DFT results

## AgInPb₅ in P4/mmm
r²SCAN results
N(E) within ~0.2 eV of E_F: 0.491 states/eV per atom

## Sn₆NO in R3̄
r²SCAN results
N(E) within ~0.2 eV of E_F: 0.517 states/eV per atom

## ordered CeSeBr₀.₅Cl₀.₅ in P4̄m2, +1% strain applied along the [001] axis
GGA-PBEsol results
N(E) within ~0.2 eV of E_F: 2.838 states/eV per atom
spin polarization ratio near the Fermi energy: 97.83 %
largest local magnetic moment (spin contribution): 0.936 μ_B
E_strain: 0.747 meV atom⁻¹
longitudinal stress in uniaxial tension (+) or compression (−): 1.156 GPa

## Zr₅Te₄ in I4/m
optB86b-vdW results
N(E) within ~0.2 eV of E_F: 0.631 states/eV per atom